DFT results

* bare HfO2(-111) slab of the monoclinic polymorph, reaction SiMe2(NMe2)2 → SiMe2(NMe2)* + NMe2* (dissociative adsorption), 1.31 nm² cell: HSE06-D3(BJ)//r2SCAN+rVV10 (remark: r2SCAN+rVV10 missed its lab check on barriers; the saddle may be that of another motion) activation energy from the adsorbed state 0.35 eV, relative energy of the transition state (zero = separated reactants) -1.70 eV, reverse activation barrier E_a(rev) 0.39 eV, effective energy barrier (largest climb from any state to any later state on the path) 0.35 eV
* adsorbed RuF4 on Al-terminated RuAl(100): r2SCAN+rVV10//rev-vdW-DF2 (remark: the same calculation in rev-vdW-DF2 missed its lab check) adsorbate binding energy (negative = attractive) -8.49 eV, energy of formation from Ru(s), HF(g) and H2(g) -4.92 eV
* pseudomorphic Fe on monolayer h-BN: PBEsol (remark: the same calculation in r2SCAN+rVV10 missed its lab check on wetting) differential formation energy per atom of monolayer 1, unstrained bulk metal reference (wetting if negative) 1.63 eV, formation energy per atom of monolayer 2 relative to the unstrained bulk metal -0.01 eV, formation energy per atom of monolayer 3 relative to the unstrained bulk metal 0.12 eV, surface energy change Δγ at 1 ML, with the film metal referenced to its bulk 4.81 J/m², energy released per atom on forming the first monolayer from free gas-phase atoms (positive if exothermic) 4.03 eV
* isolated neutral Cd–Te diatomic system, lowest electronic state found: scalar-relativistic r2SCAN HOMO eigenvalue at an interatomic distance of 1.4 Å -6.49 eV, HOMO eigenvalue at an interatomic distance of 1.5 Å -6.29 eV, HOMO eigenvalue at an interatomic distance of 1.6 Å -6.13 eV, HOMO eigenvalue at an interatomic distance of 1.8 Å -5.86 eV, HOMO eigenvalue at an interatomic distance of 2 Å -5.62 eV, HOMO eigenvalue at an interatomic distance of 2.2 Å -5.40 eV